* Al3B3N5As (#156): rSCAN (remark: doubtful) D(E) averaged from about 0.4 eV below to about 0.4 eV above EF 0.068 states/eV per atom
* Hf3WFe8 (P3m1): GGA-PBEsol D(E) averaged from about 0.4 eV below to about 0.4 eV above EF 1.176 states/eV per atom, electron spin polarization in an energy window around EF -4.29 %, max. atomic spin moment ms 1.657 μB
* HfTaSi (Pnma): GGA-PBE D(E) averaged from about 0.4 eV below to about 0.4 eV above EF 0.501 states/eV per atom
* Mg2LaNi9 (#166): PW91 D(E) averaged from about 0.4 eV below to about 0.4 eV above EF 1.041 states/eV per atom, max. atomic spin moment ms 0.000 μB
* PdNi9Al2 (#123), -3% biaxial strain parallel to (001), zero out-of-plane strain: GGA-PBE D(E) averaged from about 0.4 eV below to about 0.4 eV above EF 1.080 states/eV per atom, electron spin polarization in an energy window around EF -27.71 %, max. atomic spin moment ms 0.389 μB, E(ε) − E(0) 28.64 meV per atom, mean in-plane stress σ∥ (positive = tensile) -14.00 GPa
* CoNi3Si8 (#221), biaxial ε∥ = +1%, (001) plane: GGA-PBE (remark: doubtful) D(E) averaged from about 0.4 eV below to about 0.4 eV above EF 0.195 states/eV per atom
* W3MoSi8 (#12), P = 10 GPa: GGA-PBEsol D(E) averaged from about 0.4 eV below to about 0.4 eV above EF 0.115 states/eV per atom
* platinum diantimonide (PtSb2) (#157), lattice fixed to that of PtBi2: r²SCAN+D3(BJ) D(E) averaged from about 0.4 eV below to about 0.4 eV above EF 0.414 states/eV per atom
* Pt2AuCuAl12 (P3m1), at 20 GPa: GGA-PBEsol D(E) averaged from about 0.4 eV below to about 0.4 eV above EF 0.316 states/eV per atom
* Ta3TiSi8 (C222), -2.4% uniaxial strain along [010]: GGA-PBEsol D(E) averaged from about 0.4 eV below to about 0.4 eV above EF 0.307 states/eV per atom, E(ε) − E(0) 8.480 meV per atom, stress along the uniaxial loading direction (positive for tension) -8.377 GPa
* WMo2ReS8 (#187): vdW-DF-C09 D(E) averaged from about 0.4 eV below to about 0.4 eV above EF 0.252 states/eV per atom
* HfNb2TiO8 (Pm), at 2 GPa: r²SCAN D(E) averaged from about 0.4 eV below to about 0.4 eV above EF 0.432 states/eV per atom